Calculated properties

crystal & space group & functional & E_form [eV atom⁻¹] \\
\hline
arsenopyrite-type RuAsS & - & r2SCAN & -0.60 \\
CrBe2F7 & P63/mmc & r2SCAN+U & -3.30 \\
PdFe2Li3F12 & Cmm2 & r2SCAN+U & -2.56 \\
Rb2Ag2Ni(CN)4 & C2/m & r2SCAN & 0.02 \\